Calculated properties

## Pd₅CuIn₄ [P4/mmm, no. 123]
PBEsol results
formation energy: -0.46 eV/atom

## Sc₅Sb₄Se [I4/m, no. 87]
LDA results
density of states within about 0.4 eV of the Fermi level: 0.352 states/eV per atom

## CoVS₃ [P2₁/m, no. 11]
PBEsol results
volume: 14.3 Å³/atom

## TiAu₂Zn₂ [Cmcm, no. 63], (0 0 1) facet, 8.6 Å slab
PBEsol results
density of states within about 0.2 eV of the Fermi level: 0.629 states/eV per atom

## V₃Ga₂C [P4₁32, no. 213], In_Ga, 1-in-8 replacement
r2SCAN results
substitution energy: 1.40 eV

## RaB₂PbO₆ [R3̄, no. 148]
r2SCAN results
lattice constant a: 5.150 Å
lattice constant c: 18.60 Å

## ordered Sc₀.₂₅In₀.₅Al₀.₂₅N [R3m, no. 160], (112̄0) facet, 6.3 Å slab
vdW-DF3-opt2 results
work function: 4.83 eV

## MgHf2C [R3m], (11-20) surface, 8.1 Å film
HSE06 results
density of states within about 0.2 eV of the Fermi level: 0.442 states/eV per atom

## ordered CaAuP₀.₅Sb₀.₅ [P3m1, no. 156]
vdW-DF-C09 results
remark: doubtful
density of states within about 0.4 eV of the Fermi level: 0.258 states/eV per atom

## ordered Ga₀.₈₇₅Al₀.₁₂₅As₀.₁₂₅Sb₀.₈₇₅ [R3m, no. 160]
PBEsol results
lattice constant a: 4.289 Å
lattice constant c: 84.00 Å

## MgTe [R3̄m, no. 166], neutral Heᵢ, 28 atoms per supercell
r2SCAN+D3(BJ) results
largest shift of a host atom: 0.064 Å

## BaTiO₃ [Amm2, no. 38], In_Ti, 1-in-8 replacement
r2SCAN results
remark: doubtful: the moment doesn't fit the electron count, so bands are partly filled on this k-mesh
net spin moment of the cell: 0.555 μB
largest spin moment on one atom: 0.036 μB

## PtTe, (101)-oriented slab, approx. thickness 14 Å, Se instead of the outermost Te
HSE06 results
electron affinity: 4.78 eV

## chalcopyrite CuInTe₂, Mn_In, 25% Mn-doped
r2SCAN results
remark: doubtful: the moment doesn't fit the electron count, so bands are partly filled on this k-mesh
net spin moment of the cell: 4.108 μB
largest spin moment on one atom: 4.389 μB

## Y₄CoAg [C2/c, no. 15], (0 1 0) facet, 12.1 Å slab
PBEsol results
mean distance to the nearest neighbour: 2.801 Å
distance between the film's outermost nuclei: 10.17 Å
shortest distance between two atoms: 2.642 Å

## Cs2MgCrH6 [P-3m1]
SCAN+rVV10 results
volume: 17.0 Å³/atom

## AgCd₂AlS₄ [I4̄2m, no. 121], Sn_Al, 1-in-4 replacement
HSE06 results
calculated widest gap near the Fermi level: 1.649 eV
calculated gap between filled and empty levels: 0.000 eV

## La₄Rh₃ [I4̄3d, no. 220], neutral Rhᵢ, Rh-rich limit, 28-atom supercell
r2SCAN results
formation energy: 0.10 eV

## MgTiIrPt [I-4m2], (100) surface, 4.1 Å film
r2SCAN results
work function: 4.20 eV

## CaCu2In [Pmma]
HISS results
calculated band gap: 0.00 eV

## Au₃InSbBi [P2₁/m, no. 11], (1 0 0) facet, 14.8 Å slab
LDA results
remark: doubtful: it includes the strain energy of another functional's geometry
surface energy: 0.58 J/m2

## K₃Ta₂PbO₉ [P3̄m1, no. 164], neutral Vac_K (site 2 of 2), 30 atoms per supercell
r2SCAN+rVV10 results
density of states within about 0.4 eV of the Fermi level: 0.540 states/eV per atom

## rock-salt CeO, (0 0 1) facet, 9.8 Å slab
LDA results
work function: 1.47 eV

## SrRuOsO₆ [P312, no. 149], (112̄0) facet, 7.9 Å slab
mBEEF results
remark: doubtful
electron affinity: 5.25 eV

## Hf₃NbCN₂ [I4mm, no. 107], (1 0 0) facet, 6.7 Å slab
r2SCAN+SOC results
work function: 2.93 eV

## InSbSe [Pm, no. 6]
PET-OMAD-S+D3(BJ) (machine-learned potential) results
formation energy: -0.20 eV/atom

## TiTaIr₂ [P4/mmm, no. 123], (1 1 0) facet, 6.1 Å slab
r2SCAN results
density of states within about 0.2 eV of the Fermi level: 0.809 states/eV per atom

## MgZn5S5Se [Pm]
DD-r2SCANH results
calculated widest gap near the Fermi level: 3.757 eV
calculated gap between filled and empty levels: 3.757 eV

## ordered Ga₀.₇₅Al₀.₂₅P₀.₇₅Sb₀.₂₅ [Pmm2, no. 25], neutral Al_Sb, 32 atoms per supercell
PBEsol results
remark: doubtful: the moment doesn't fit the electron count, so bands are partly filled on this k-mesh
net spin moment of the cell: 0.666 μB
largest spin moment on one atom: 0.070 μB

## 1T-Ta₂CS₂, 2D sheet, 3L
rVV10 results
calculated band gap: 0.00 eV

## ordered PbS₀.₅Se₀.₂₅Te₀.₂₅ [Pm, no. 6]
rVV10 results
calculated widest gap near the Fermi level: 0.341 eV
calculated gap between filled and empty levels: 0.341 eV

## Ba6PdAu2Ag [R3]
HSE06 results
density of states within about 0.4 eV of the Fermi level: 0.558 states/eV per atom